Computed values

r2SCAN predicts that orthorhombic K$_{2}$RuO$_{3}$(OH)$_{2}$ [No. 19] has a formation energy per atom of -1.39 eV atom⁻¹.

r2SCAN predicts that cubic PdTi$_{4}$S$_{8}$ [No. 216] has a formation energy per atom of -1.37 eV atom⁻¹.

r²SCAN+U predicts that monoclinic Ag$_{2}$CuMnF$_{8}$ [No. 5] has a formation energy per atom of -1.91 eV atom⁻¹.

r2SCAN predicts that cubic CuZr$_{2}$Se$_{4}$ [No. 227] has a formation energy per atom of -1.30 eV atom⁻¹.

r2SCAN predicts that rhombohedral Ce$_{3}$AmO$_{8}$ [No. 166] has a formation energy per atom of -3.55 eV atom⁻¹.

r²SCAN+rVV10 predicts that Na2BiAsTe4 [P2/m] has a formation energy per atom of -0.51 eV atom⁻¹.

r2SCAN gives monoclinic Ba$_{2}$Pd$_{6}$PtSi [No. 12] a formation energy per atom of -0.60 eV atom⁻¹.

r2SCAN predicts that Ba3Er2O5F2 [I4/mmm] has a formation energy per atom of -3.64 eV atom⁻¹.

r²SCAN+rVV10 gives cubic Fr$_{2}$TlInBr$_{6}$ [No. 225] a formation energy per atom of -1.43 eV atom⁻¹.

r2SCAN gives tetragonal NbMo$_{4}$Ir$_{5}$ [No. 123] a formation energy per atom of -0.37 eV atom⁻¹.

r²SCAN+U predicts that orthorhombic UTa$_{3}$O$_{10}$ [No. 70] has a formation energy per atom of -3.29 eV atom⁻¹.

r2SCAN gives tetragonal Mn$_{7}$ZnN$_{2}$ [No. 123] a formation energy per atom of -0.36 eV atom⁻¹.

r²SCAN+U predicts that Cs2KUF8 [I-4m2] has a formation energy per atom of -3.45 eV atom⁻¹.

r2SCAN gives triclinic NaPH [No. 1] a formation energy per atom of -0.31 eV atom⁻¹.

r²SCAN+rVV10 predicts that CsTmS2 [P63/mmc] has a formation energy per atom of -2.18 eV atom⁻¹.

r2SCAN predicts that tetragonal ordered CaGa$_{0.8}$Al$_{0.2}$ [No. 123] has a formation energy per atom of -0.42 eV atom⁻¹.

r2SCAN gives hexagonal Mn$_{3}$ZnC$_{2}$ [No. 194] a formation energy per atom of -0.02 eV atom⁻¹.

r2SCAN gives Fe2Pt9Au [P4/mmm] a formation energy per atom of -0.20 eV atom⁻¹.

r2SCAN gives Zr3TiZn2 [P4/mmm] a formation energy per atom of -0.20 eV atom⁻¹.

r2SCAN gives trigonal LiAgRuCl$_{6}$ [No. 163] a formation energy per atom of -1.02 eV atom⁻¹.

r²SCAN+U gives triclinic Sr$_{2}$Cr$_{2}$O$_{7}$ [No. 2] a formation energy per atom of -2.49 eV atom⁻¹.

r²SCAN+rVV10 gives orthorhombic FeNb$_{4}$Te$_{4}$ [No. 55] a formation energy per atom of -0.46 eV atom⁻¹.

r²SCAN+U predicts that trigonal TlPbUCl$_{6}$ [No. 163] has a formation energy per atom of -1.71 eV atom⁻¹.

r²SCAN+U gives monoclinic Li$_{4}$Co$_{2}$OF$_{7}$ [No. 7] a formation energy per atom of -2.62 eV atom⁻¹.